Computed values

HfS2 (R-3m) (on the lattice of MoS2) was studied in MS0, where its density of states N(E) averaged over approximately EF ± 0.2 eV equals 0.222 states/eV per atom and its mean magnitude of the group velocity on the Fermi surface equals 5.458 10⁵ m/s. Mo4ReS9Te (Cm) (-2.4% biaxial strain in the (001) plane) was studied in rVV10, where its mean atomic volume equals 19 Å³ per atom. PtSc6Se2 (P-62m) was studied in HSE, where its density of states N(E) averaged over approximately EF ± 0.2 eV equals 0.799 states/eV per atom. C8H32B6CrO2 (P21/c) was studied in DD-PBE0 (remark: not the ground state; doubtful: the run may have ended in a false, metastable or unconverged electronic or spin state), where its theoretical bandgap energy equals 5.3 eV. Within HSE, HfCaN2 (P4/nmm) is found to have a lowest photon energy hν with α ≥ 10 μm⁻¹ of 4.022 eV, a reflectivity R(λ = 589 nm) of 17.29 %, an index of refraction n for 589 nm light of 2.424, an imaginary part of the refractive index at 589 nm of 0.000, an index of refraction n for 193 nm light of 2.086 and an imaginary part of the refractive index at 193 nm of 1.226. Within EAM (force field), Co2Pt5Zr (I4/mmm) is found to have a lowest zone-center optical phonon frequency (negative if imaginary) of 67.80 cm-1. AlAu2BSe4 (I-4) was studied in GGA-PBEsol, where its mean atomic volume equals 21 Å³ per atom. Within HSE, PtSr3 (P6322) is found to have a theoretical bandgap energy of 0.0 eV.